## GeSb2Se2Te2 [R3m]
rev-vdW-DF2 results
calculated gap between filled and empty levels: 0.071 eV

## Mg2Zn3O5 [Cm], silver substitutional on zinc (site 3 of 3), 1 of 9 replaced
PBEsol+D3(BJ) results
remark: doubtful: it includes the strain energy of another functional's geometry
substitution energy: 4.1 eV

## Ge2Sb2Te5(010) slab [Cm], thickness t = 6.1 Å
PBE results
surface energy: 0.1 J/m²

## HfSi2GeO8 [P-1]
LDA results
electron effective mass: 0.51 electron masses

## GeTe [Ibam], 2D slab, number of layers: 2
rev-vdW-DF2 results
electron affinity: 4.8 eV
experiment: GeTe (R3m): electron affinity = 4.2 eV (2e+20 carriers per cm³, from Al-Al2O3-GeTe junction, tunnelling)

## InGaN2 [P3m1], neutral indium vacancy defect (site 2 of 2), 32-atom cell, chemical potentials of the pure elements
PET-OMat-S (machine-learned potential) results
formation energy: 5.5 eV

## MgZnHf2O6 [R3]
PW91 results
remark: doubtful: it includes the strain energy of another functional's geometry
energy of mixing from ZnHfO3 and MgHfO3 in the R3c structure: 0.763 meV/atom

## Cd3Zn2S3Se2(11-20) slab [R3m], thickness t = 4.1 Å
SCAN results
electron affinity: 3.6 eV